the activated complex in the gas-phase protolytic reaction between GeH$_4$ and PH$_3$ that yields GeH$_3$PH$_2$ and H$_2$ (singlet pathway) was studied in ωB97X-D3(BJ), where its magnitude of the imaginary frequency equals 1678 cm-1 and its total Hirshfeld charge on the first reactant's atoms equals -0.05 e.
Within r2SCAN, C on S's site next to Mo on W's site in 2H-WS2 (P63/mmc) (2H polytype, at the measured lattice, charge 0, Cs symmetry) is found to have a mean distance from C to 2 W neighbours (for the defect's C) of 2.015 Å and a net spin moment of 0 μB.
the transition state of the gas-phase reaction MoH2Cp2 + SiH(NH2)3 → MoH3Cp + Si(NH2)3(cyclo[CHCHCHCHCH]) (triplet path; second reactant: a molecular model of a hydride on nitride; surface modeled: silicon nitride) was studied in ωB97X-D3(BJ) (remark: another of the model's groups binds in the highest saddle, which may lie too low), where its Si-C distance (forming bond) equals 2.49 Å and its Si-C Mayer bond order (forming bond) equals 0.29.
a 5-atom Al cluster on bare rutile TiO2(110) (lowest form found, unreacted with the surface) was studied in PBEsol (remark: the same calculation in r2SCAN+rVV10 missed its lab check; an atom lies within the surface; the lowest form lies wholly beneath the top layer; the intact adatom is only metastable; the program warned about an electronic state; depends on the slab's thickness), where its binding energy per atom against isolated adatoms (positive if bound) equals -0.66 eV and its energy to detach one atom as an isolated adatom equals -1.06 eV.
Within r2SCAN with semicore states, an In atom (bonded to 5 O at 2.00 to 2.23 Å) in a-In–Ga–Zn–O with cation ratio In:Ga:Zn = 3:1:1 (no defects, quench #6) (remark: such values missed their lab check, which had only other elements; a learned potential made the glass) is found to have a quadrupole coupling C_Q of ¹¹⁵In of -286 MHz.
A C atom (bonded to 3 H and N; one of 6 alike) of intact adsorbed ZrCp(NMe2)3 on amorphous HfO$_2$ surface with OH at an areal density of 6.7 nm⁻² (surface coverage 0.84 nm⁻²) was studied in r2SCAN ΔSCF on r2SCAN+rVV10 geometries (remark: not checked against measurements; one small patch, and a learned potential made the glass; a bond of the surface opens), where its core-level C 1s binding-energy shift (relative to C bonded to 3 H and N in gaseous ZrCp(NMe2)3) equals -0.77 eV and its initial-state part of the C 1s shift (relative to C bonded to 3 H and N in gaseous ZrCp(NMe2)3) equals 0.00 eV.
The reaction AsH2* + H* → AsH* + H2(g) (elimination from an adsorbed fragment; the group's H leaves with the other site's H) at two bonded surface atoms (Ge-AsH2 and Ge-H) on otherwise H-passivated Si(110) surface (periodic cell with a 1.25 nm² cross section) was studied in HSE06-D3(BJ)//r2SCAN+rVV10 (remark: not checked against measurements; the path's product lies well above the lowest), where its reaction energy (to the separated products) equals 1.84 eV, its reaction energy (to the adsorbed products, before desorption) equals 1.77 eV and its desorption energy of the gaseous product equals 0.07 eV.
Within ωB97M-V//ωB97X-D3(BJ), gaseous YCl2(OSiMe3) (name: dichloro(trimethylsiloxo)yttrium) (remark: not checked against measurements) is found to have a vertical ionization energy of 10.22 eV, an adiabatic ionization energy of 9.18 eV, a vertical electron affinity of 0.95 eV, an adiabatic electron affinity of 1.11 eV and an anion vertical detachment energy of 1.39 eV.
Interstitial Rh ($\mathrm{Rh_{i}}$) diffusion in molybdenum disilicide (MoSi$_2$) (I4/mmm) was studied in optB86b-vdW on r2SCAN geometries (remark: not checked against measurements; may not be converged with the cell's size), where its solution energy at the highest saddle (against bulk Rh) equals 6.50 eV.
Within DD-PBE0 on HSE06 geometries, a Sc–vacancy defect pair ($\mathrm{Sc_{Ga}}$–$\mathrm{V_{Ga}}$) in wurtzite gallium nitride (charge 0, spin 3/2, about Cs symmetry, nucleus: Sc with 4 N at 1.99 to 2.11 Å, part of the defect, 4.63 Å from the atom with the most spin) is found to have a net spin on the atom (in its Voronoi cell) of -0.001 electrons.
Within LAK on r2SCAN geometries, an O atom (neighbours Zn at 2.00 Å (which has 4 O), Zn at 2.00 Å (4 O), Zn at 2.06 Å (4 O), Zn at 2.08 Å (3 O), Zn at 2.20 Å (4 O); 4.05 Å from the defect) at an O vacancy holding one H (charge 0; as H on metal; the missing O was bonded to 1 In and 3 Zn; nearest metals Zn at 1.7 Å, Zn at 2.0 Å, Zn at 2.2 Å, In at 2.7 Å and Zn at 3.2 Å) in a-In-Zn-O (cation ratio In:Zn = 1:5) (remark: not checked against measurements; a learned potential made the glass) is found to have an isotropic ¹⁷O hyperfine coupling of -44.9 MHz, a principal ¹⁷O hyperfine value (smallest in size) of -29.8 MHz, a principal ¹⁷O hyperfine value (middle in size) of -30.4 MHz and a principal ¹⁷O hyperfine value (largest in size) of -74.6 MHz.
A F–vacancy defect pair ($\mathrm{F_{O}}$–$\mathrm{V_{O}}$) in cubic scandium oxide (Ia$\bar{3}$) (charge -3, atom: Sc with 4 O at 2.06 to 2.19 Å and 1 F at 2.53 Å, 2.0 Å from the defect) was studied in PBEsol ΔSCF on r2SCAN geometries (remark: such values missed their lab check, which had only other elements; less sure, as charge may have moved towards the hole), where its core-level Sc 2p binding-energy shift (relative to the same site in the perfect crystal) equals -2.87 eV and its core-level Sc 2p binding-energy shift (relative to the mean over Sc's sites in the perfect crystal) equals -2.90 eV.